Computed values

Calculations on TiCl4/m-ZrO2(-111), hydroxylated (terminal OH: 2.3 nm⁻², bridging OH: 2.3 nm⁻², H2O: 2.3 nm⁻²) (molecular adsorption, coverage 0.75 nm⁻²) with r2SCAN+rVV10 (remark: partly dissociated, with a bond stretched by over 18%; a bond of the surface opens) yield a length of the shortest adsorbate-to-surface Cl-Zr bond of 2.65 Å, a length of the shortest adsorbate-to-surface Ti-O bond of 1.87 Å, a shortest H···Cl hydrogen-bond distance (surface O-H donor) of 2.07 Å and a largest adsorption-induced change in Ti-Cl bond length of 0.534 Å.